Computed values

CCo2Pb2Y2 [C2/m] | DFT-PBEsol | density of electronic states g(E) within roughly 0.2 eV on either side of the Fermi level 0.679 states/eV per atom
Al2AsGa3P4 [R3m] | DFT-PBEsol | atomic volume 20.7 Å³ per atom
C10H12N2O8S2 [P-1] | r2SCAN+D3(BJ) (remark: doubtful) | CBM effective mass 5.79 m₀
TaNb [Pmm2] | BEEF-vdW | density of electronic states g(E) within roughly 0.2 eV on either side of the Fermi level 1.493 states/eV per atom
MgWMn2B4 [Pmmm] | SevenNet-l3i5 (machine-learned potential) | lowest optical-branch frequency at the BZ center (negative for an imaginary mode) 97.71 cm-1
Al3CrNi2 [P4/mmm], +1% biaxial strain in the (001) plane | BEEF-vdW (remark: not the ground state) | magnetic moment per atom 0.00 μB per atom
Sc2Ru3Co [R-3m], +2% uniaxial strain along [0001], other dimensions held | hybrid DFT (HSE06) | theoretical energy gap 0.00 eV
C2H7NS [Cc], at 1.5 GPa | HSE06+BSE | Eb (lowest direct exciton) 1.026 eV | energy of the first bright exciton 4.262 eV | index of refraction n at a wavelength of 589 nm accounting for electron-hole attraction 1.879